Simulation summary

## CaHf(BH₄)₆ in Fm3̄, cubic
r2SCANh results
H₂ removal energy averaged over the entire H₂ content: 0.28 eV per molecule
theoretical weight loss on complete H₂ release: 7.86 %

## MgNi₂H₃ in Cmce, orthorhombic, species: H2, floor: H2 0.35
r2SCANh results
H₂ removal energy averaged over the entire H₂ content: 0.57 eV per molecule
theoretical weight loss on complete H₂ release: 2.09 %